Simulation summary

Within r2SCAN+rVV10, the Mössbauer hyperfine parameters of 119Sn in monoclinic SnGaBr5 [No. 9] is found to have a chemical isomer shift of tin relative to SnO2 or CaSnO3 of 3.81 mm/s, a Sn quadrupole splitting of 2.28 mm/s, a tin electric field gradient (Vzz) of -27.5 ×10²¹ V/m² and an electric field gradient asymmetry η at the tin nucleus of 0.11.
Within DFT-r2SCAN, tetragonal SnSr2O4 [No. 138] is found to have a strontium electric field gradient (Vzz) of -5.03 ×10²¹ V/m², an electric field gradient asymmetry η at the strontium nucleus of 0.46, a modulus of the strontium nuclear quadrupole coupling e²Qq/h of 37.1 MHz, a highest zero-field quadrupole resonance frequency of the Sr nuclei of 6.07 MHz, a tin electric field gradient (Vzz) of -7.74 ×10²¹ V/m² and an electric field gradient asymmetry η at the tin nucleus of 0.21.
Within DFT-r2SCAN, rhombohedral Au2Sr3 [No. 148] is found to have a C_abs/V of a small sphere in water (400–700 nm) of 59 μm²/μm³ and a C_abs/V of a small sphere in water (700–1350 nm) of 6.1 μm²/μm³.
Ti3Nb2Ga [P-3m1] was studied in DFT-r2SCAN, where its n(Ga 4p) per atom summed over filled states equals 2.6 and its EF-referenced center of mass of the occupied Ga 4p partial DOS equals -2.39 eV.
Within DFT-r2SCAN, tetragonal Al2Pt2NiMnTi2 [No. 115] is found to have an intensity reflection coefficient at 450 nm of 55 %, an intensity reflection coefficient at 550 nm of 54 %, an intensity reflection coefficient at 633 nm of 50 % and an intensity reflection coefficient at 650 nm of 49 %.
Within DFT-r2SCAN, AlNpO3 [R-3c] is found to have an Al–O nearest-neighbor distance of 1.88 Å and a Np–O nearest-neighbor distance of 2.51 Å.
orthorhombic Y6C4Te [No. 63] was studied in DFT-r2SCAN, where its interband imaginary permittivity ε″ at 0.5 eV equals 15, its interband imaginary permittivity ε″ at 0.75 eV equals 16, its interband imaginary permittivity ε″ at 1 eV equals 14, its interband imaginary permittivity ε″ at 1.25 eV equals 12, its interband imaginary permittivity ε″ at 1.5 eV equals 9.5 and its interband imaginary permittivity ε″ at 2 eV equals 11.
Within DFT-r2SCAN, rutile TiO2 [No. 136] is found to have a mh (∥ ab) of 1.9 m_0 and a mh* (∥ c) of 2.8 m_0. Experimentally, TiO2 (anatase, I41/amd) has a hole mass of 0.8 m_e.
Within DFT-HSE06, orthorhombic CrN [No. 59] is found to have a calculated VBM–CBM gap of 0.00 eV.
tetragonal CuCs2I2Br4 [No. 139] was studied in DFT-HSE06, where its size of the largest magnetic moment inside any copper atomic sphere equals 0.50 μB.
Within DFT-r2SCAN, cubic Pd2YCa [No. 225] is found to have a CIELAB lightness L* of 79, a CIELAB a* of 4, a b* of 18 and a C* value in CIELAB color space of 18.
tetragonal SnTaSc [No. 129] was studied in DFT-r2SCAN, where its bare plasma frequency ωpl equals 3.21 eV, its root-mean-square Fermi velocity equals 3.70 ×10⁵ m/s, its λ × ρ0 equals 19.3 ×10⁻¹⁶ Ω m², its lowest Drude plasma frequency equals 2.27 eV, its max. plasma freq. equals 3.59 eV and its resistivity scaling figure of merit ρλ for the best axis equals 16.2 ×10⁻¹⁶ Ω m².
Within DFT-r2SCAN, monoclinic MoW4V [No. 12] is found to have a C_abs/V of a small sphere in water (400–700 nm) of 11 μm²/μm³ and a C_abs/V of a small sphere in water (700–1350 nm) of 4.2 μm²/μm³.
tetragonal Cu2LiF6 [No. 136] was studied in DFT-r2SCAN, where its magnetic moment equals 0.00 Bohr magnetons per atom.
orthorhombic BaCu2Ge3O9·H2O [No. 63] was studied in DFT-r2SCAN, where its bandgap pressure coefficient αP equals 10.0 meV/GPa, its calculated change in band gap per unit volumetric strain equals -0.92 eV, its calculated volume deformation potential of the minimum direct band gap equals 3.05 eV, its d(log moment)/d(log volume) equals 0.05 and its B equals 92.3 GPa.
monoclinic Li2C2O4 [No. 14] was studied in DFT-r2SCAN, where its band gap Eg neglecting spin-orbit coupling (r2SCAN) equals 4.01 eV.
Within DFT-r2SCAN, cubic SnCoCu6S8 [No. 216] is found to have an E_f of -0.38 eV atom⁻¹.
Within DFT-HSE06, monoclinic CeAg3Cs2F12 [No. 5] is found to have a calculated VBM–CBM gap of 2.57 eV.
Within DFT-r2SCAN, monoclinic Ta4Zr2C3As3 [No. 15] is found to have a V/N of 14.8 Å³/atom.
Within r2SCAN+U, ZnVAs2O7 [P21/c] is found to have a n(Zn 3d) per atom summed over filled states of 9.9, a barycentre of the filled part of the Zn 3d band referenced to the valence band edge Ev of -5.32 eV, a n(V 3d) per atom summed over filled states of 3.0, a barycentre of the filled part of the V 3d band referenced to the valence band edge Ev of -3.18 eV, a n(As 4s) per atom summed over filled states of 1.0 and a barycentre of the filled part of the As 4s band referenced to the valence band edge Ev of -8.15 eV.
trigonal Pd2PaLiAs2 [No. 164] was studied in DFT-r2SCAN, where its E_f equals -0.88 eV atom⁻¹.
Within DFT-r2SCAN, hexagonal In3PtIr2Y3 [No. 189] is found to have a C_abs/V of a small sphere in water (400–700 nm) of 16 μm²/μm³ and a C_abs/V of a small sphere in water (700–1350 nm) of 5.9 μm²/μm³.
Nb2Mn3Pd [Ama2] was studied in DFT-r2SCAN, where its modulus of the palladium nuclear quadrupole coupling e²Qq/h equals 41.6 MHz and its highest zero-field quadrupole resonance frequency of the Pd nuclei equals 12.5 MHz.
monoclinic AgNiLa3 [No. 12] was studied in DFT-r2SCAN, where its average volume of lanthanum atoms by Bader partitioning equals 27.7 Å^3, its average volume of nickel atoms by Bader partitioning equals 23.9 Å^3 and its average volume of silver atoms by Bader partitioning equals 31.4 Å^3.